Simulation summary

third transition state of the Ge-Si bond rupture mechanism in the wet etching of SiGe by aqueous HF2⁻ (cluster model GeH2F-SiH3), 3 further explicit waters, etchant at 1 mol/L, associative path; at this point: Ge-F forms and 2 H transfers
functional: ωB97M-V/SMD//B3LYP-D4
Ge(central)–Si(leaving) Wiberg index: 0.04
intrinsic atomic orbital partial charge on the central germanium atom: 1.28 e
IAO charge on the leaving Si: -0.29 e
Ge-F Wiberg bond order (forming bond): 0.11